{"compound": "Sr4AlTi2NbO12", "space_group": "I4/mmm", "method": "G0W0 from r2SCAN", "calculated band gap by G0W0 [eV]": 3.93}
{"compound": "ZnP", "space_group": "Pbca", "method": "G0W0 from r2SCAN", "calculated band gap by G0W0 [eV]": 1.38}
{"compound": "cesium tetraperoxotungstate(VI)", "space_group": "P21/c", "method": "G0W0 from r2SCAN", "calculated band gap by G0W0 [eV]": 5.49}
{"compound": "ferroelectric monopotassium arsenate", "method": "G0W0 from r2SCAN", "calculated band gap by G0W0 [eV]": 7.76}
{"compound": "calcium-ferrite-type CaGa2O4", "space_group": "Pnma", "method": "G0W0 from r2SCAN", "calculated band gap by G0W0 [eV]": 5.79}
{"compound": "BaCdPF", "space_group": "P4/nmm", "method": "G0W0 from r2SCAN", "calculated band gap by G0W0 [eV]": 2.12}
{"compound": "CdBe2Se3", "space_group": "Fdd2", "method": "G0W0 from r2SCAN", "calculated band gap by G0W0 [eV]": 3.85}
{"compound": "alpha-gallia", "space_group": "R-3c", "method": "G0W0 from r2SCAN", "calculated band gap by G0W0 [eV]": 5.32, "experiment": "band gap 5.1 eV (α, corundum)"}
{"compound": "Ge3As2Te6", "space_group": "R-3m", "method": "G0W0 from r2SCAN", "calculated band gap by G0W0 [eV]": 0.21}
{"compound": "pyrochlore yttrium dititanate", "system": "atoms: as cut", "method": "G0W0 from r2SCAN", "calculated band gap by G0W0 [eV]": 4.83}
{"compound": "Ca2WO5", "space_group": "Pnma", "method": "G0W0 from r2SCAN", "calculated band gap by G0W0 [eV]": 4.73}
{"compound": "sodium hexafluoroarsenate(V)", "space_group": "Fm-3m", "method": "G0W0 from r2SCAN", "calculated band gap by G0W0 [eV]": 11.75}
{"compound": "Sr5Bi3N", "space_group": "I4/mcm", "method": "G0W0 from r2SCAN", "calculated band gap by G0W0 [eV]": 1.04}
{"compound": "Ba2GeAs2", "space_group": "P21/c", "method": "G0W0 from r2SCAN", "calculated band gap by G0W0 [eV]": 1.08}
{"compound": "tribarium phosphate", "space_group": "R-3m", "system": "atoms: as cut", "method": "G0W0 from r2SCAN", "calculated band gap by G0W0 [eV]": 8.28}
{"compound": "Nd(HCO2)3", "space_group": "R3m", "method": "G0W0 from r2SCAN", "remark": "4f levels left out", "calculated band gap by G0W0 [eV]": 7.77}